| Formula | Case | Theory | Electron mobility μ_e at 900 K along the second-highest-mobility axis (AMSET) [cm² V⁻¹ s⁻¹] | POP share of the total electron scattering rate at 900 K (pure crystal) [%] | Polar optical phonon scattering rate of electrons in the pure crystal at 900 K [per ps] | AMSET carrier mobility at an n-type doping level of 10¹⁹ cm⁻³ and T = 900 K [cm² V⁻¹ s⁻¹] | AMSET n-type conductivity at 900 K for n = 10¹⁹ cm⁻³ [S/cm] | AMSET-calculated best-axis power factor (PF) at 900 K, maximized over electron concentration [μW/(cm K²)] |
|---|---|---|---|---|---|---|---|---|
| scheelite strontium tungsten oxide | temperature: 900, carriers: electrons, doping: 19 | r2SCAN+U | 0.0 | 98 | 1307.2 | 0.0 | 0.00 | 1.4 |